DFT results

formula & space group & case & functional & remark & result \\
\hline
Cs$_{2}$HgZrSe$_{4}$ & Fddd & - & r2SCAN+rVV10 & - & mean atoms-in-molecules (AIM) basin volume for Cs 40.5 Å³; mean atoms-in-molecules (AIM) basin volume for Hg 26.6 Å³; mean atoms-in-molecules (AIM) basin volume for Zr 15.5 Å³; mean atoms-in-molecules (AIM) basin volume for Se 41.7 Å³ \\
ScHfPd$_{2}$Al$_{4}$ & Amm2 & - & DFT (r2SCAN) & - & average QTAIM charge of Sc 1.55 e; average QTAIM charge of Hf 1.42 e; average QTAIM charge of Pd -3.26 e; average QTAIM charge of Al 0.89 e \\
Yb$_{2}$Au$_{3}$In$_{5}$ & Cmc2$_{1}$ & - & DFT (r2SCAN) & - & nearest-neighbour Au–In distance 2.76 Å; nearest-neighbour Yb–Au distance 3.03 Å \\
Yb$_{2}$W$_{2}$C$_{3}$ & C2/m & - & DFT (r2SCAN) & - & D(E$_{F}$) 1.03 per eV per atom \\
YMg$_{11}$Au & C2/m & - & DFT (r2SCAN) & - & nearest-neighbour Mg–Au distance 2.83 Å; minimum Mg–Mg interatomic distance 2.86 Å; nearest-neighbour Y–Mg distance 3.52 Å \\
Na$_{2}$ScPuS$_{4}$ & P2/m & - & r2SCAN shifted to the HSE06 gap & - & refractive index n (λ → ∞) 2.31; ion-clamped dielectric constant 5.34; n(589 nm) 2.51; birefringence in the long-wavelength limit 0.266; birefringence at a wavelength of 589 nm 0.411; optical absorption edge at 1 μm⁻¹ (direct transitions only) 2.28 eV \\
BaSm$_{2}$ZnO$_{5}$ & Pnma & - & DFT (r2SCAN) & - & formation energy -3.10 eV atom⁻¹ \\
MgCu$_{4}$ & I4/m & - & DFT (r2SCAN) & - & number of 3d electrons per copper atom in filled states 9.8; centroid of the occupied Cu 3d PDOS (E$_{F}$ = 0) -3.09 eV \\
SrLaZnGa & F-43m & - & DFT (r2SCAN) & metallic, and in good metals electrons carry most of the heat & B/G 1.61; speed of longitudinal sound waves 3.80 km s⁻¹; v$_{t}$ 2.21 km s⁻¹; mean sound speed 2.45 km s⁻¹; Debye temperature θ$_{D}$ 241 K; glass limit of κ$_{lat}$ 0.50 W m-1 K-1 \\
HfIr$_{2}$Al$_{3}$ & Pmc2$_{1}$ & iridium-193 Mössbauer spectra & DFT (r2SCAN) & - & mean isomer shift δ with respect to metallic iridium 0.63 mm/s \\
Sr$_{4}$MgRh$_{3}$O$_{12}$ & Im$\bar{3}$m & - & DFT (r2SCAN) & - & average QTAIM charge of Sr 1.65 e; average QTAIM charge of Mg 1.76 e; average QTAIM charge of Rh 1.79 e; average QTAIM charge of O -1.14 e \\
Rb$_{3}$LuCl$_{6}$ & R$\bar{3}$ & - & r2SCAN+rVV10 & - & volume per atom 33.3 Å³/atom \\
Mn$_{5}$Ru$_{6}$Ge & Cmmm & ruthenium-99 Mössbauer spectra & DFT (r2SCAN) & - & mean isomer shift δ with respect to metallic ruthenium -0.21 mm/s \\
KLiPuS$_{3}$ & Cmcm & - & DFT (r2SCAN) & - & local magnetic moment on Pu 4.02 μ_B \\
Cu6ZnGa2 & C2/m & - & DFT (r2SCAN) & - & formation energy -0.09 eV atom⁻¹ \\
Ca$_{2}$Pt$_{3}$InGe$_{4}$ & P$\bar{4}$m2 & - & DFT (r2SCAN) & - & reflectance at 450 nm 42 %; reflectance at 550 nm 46 %; reflectance at 633 nm 50 %; reflectance at 650 nm 52 % \\